First-principles data

Within r²SCAN, Y26Ni4Co9PdSi13I25 in R3 is found to have a bulk modulus of 22 GPa.

Na$_{2}$TlPt$_{3}$Ir$_{3}$B$_{7}$N$_{7}$Te$_{12}$ in #143 was studied in r2SCAN+rVV10, where its shear modulus equals 24 GPa and its Young's modulus equals 63 GPa.

NaLiO in #129 was studied in r²SCAN, where its bulk modulus equals 65 GPa.

NbV$_{2}$O$_{6}$ in #7 was studied in r2SCAN+U, where its net magnetic moment equals 0.3 μB/atom.